Within TPSS, LaYAl₂O₆ (P4/mmm) (remark: doubtful: it includes the strain energy of another functional's geometry) is found to have a formation energy from the elements of -3.39 eV atom⁻¹.
Within DFT (PBEsol), PbGe₃Te₄ (Pm) (remark: doubtful: it includes the strain energy of another functional's geometry) is found to have a formation energy from the elements of -0.12 eV atom⁻¹.
CuAu-ordered Ga₂AsSb was studied in DFT (PBEsol), where its formation energy from the elements equals -0.19 eV atom⁻¹.
Within DFT (PBE), HfO2 (Pca21) (remark: doubtful: it includes the strain energy of another functional's geometry) is found to have a formation energy from the elements of -3.59 eV atom⁻¹. In the lab, HfO2 (monoclinic, P21/c) shows a formation enthalpy of -1144.7 kJ/mol (298 K).
In₅GaNAs₅ (Cm) was studied in PBE+SOC (remark: doubtful: it includes the strain energy of another functional's geometry), where its formation energy from the elements equals -0.12 eV atom⁻¹.
Within DFT (PBEsol), Al₃V₃N₈ (P6̄) (remark: doubtful: it includes the strain energy of another functional's geometry) is found to have a formation energy from the elements of -0.93 eV atom⁻¹.
Within MACE-MPA-0 (machine-learned potential), NaGaSeTe (P4mm) is found to have a formation energy from the elements of -0.33 eV atom⁻¹.
Within DFT (PBEsol), ZrGeO4 (P2/c) is found to have a formation energy from the elements of -2.52 eV atom⁻¹.
Fe₂CoPt₂ (I4mm) was studied in DFT (PBEsol), where its formation energy from the elements equals -0.11 eV atom⁻¹.
Ba₂ZrTiO₆ (P4mm) was studied in SevenNet-0 (machine-learned potential), where its formation energy from the elements equals -3.18 eV atom⁻¹.
Within DFT (PBE), PbSi₅C₄Ge₂ (P3m1) (remark: doubtful: it includes the strain energy of another functional's geometry) is found to have a formation energy from the elements of 0.45 eV atom⁻¹.
Within DFT (PBE), Ni₃Cu (I4/mmm) is found to have a formation energy from the elements of 0.03 eV atom⁻¹.
BiVSe4 (Cmcm) was studied in r2SCAN meta-GGA, where its formation energy from the elements equals -0.43 eV atom⁻¹.
Within DFT (PBEsol), sodium plumbite (P2₁2₁2₁) is found to have a formation energy from the elements of -1.27 eV atom⁻¹.
ScAgSTe (Pmm2) was studied in PET-OMat-S+D3(BJ) (machine-learned potential), where its formation energy from the elements equals -0.96 eV atom⁻¹.
Sb₃Se₂S (P3̄m1) was studied in SCAN (remark: doubtful: it includes the strain energy of another functional's geometry), where its formation energy from the elements equals 0.01 eV atom⁻¹.
Within MACE-MPA-0 (machine-learned potential), Ba₃SnNb₂O₉ (P4/mmm) is found to have a formation energy from the elements of -2.72 eV atom⁻¹.
Within PBE+D3, zinc indium selenide (Ama2) (remark: doubtful: it includes the strain energy of another functional's geometry) is found to have a formation energy from the elements of -0.61 eV atom⁻¹.
In₂TeSe (R3m) was studied in r2SCAN meta-GGA (remark: doubtful: it includes the strain energy of another functional's geometry), where its formation energy from the elements equals -0.55 eV atom⁻¹.
Sn₃SiO₈ (R3̄) was studied in DFT (PBEsol) (remark: doubtful: it includes the strain energy of another functional's geometry), where its formation energy from the elements equals -1.81 eV atom⁻¹.
Within DFT-LDA, NiCu (P-6m2) is found to have a formation energy from the elements of 0.01 eV atom⁻¹.
Within PBE+D3(BJ), AlB3N3As (Pmm2) is found to have a formation energy from the elements of -0.07 eV atom⁻¹.
niobia (Pbam) was studied in SCAN (remark: doubtful: it includes the strain energy of another functional's geometry), where its formation energy from the elements equals -2.88 eV atom⁻¹. When Nb2O5 (phase not stated) is measured, the formation enthalpy is -463.2 kcal/mol (298 K).
KNa2Ni2F7 (I4/mmm) was studied in PBE+U, where its formation energy from the elements equals -2.67 eV atom⁻¹.